First-principles data

Task: estimate the r2SCAN+rVV10 result for hexagonal Ti₆BAs₂ (P6̄2m, No. 189) (lattice parameters set to Ti₆BP₂ values).
Answer: electronic DOS in a window of about ±0.2 eV centered on the Fermi energy 0.345 states/eV per atom

Q: What does PBEsol give for monoclinic Y₅Si₂O₁₂ (C2/m, No. 12)?
A: The wavenumber of the lowest-lying optical phonon at the Brillouin zone centre (negative if imaginary) is 137.5 1/cm.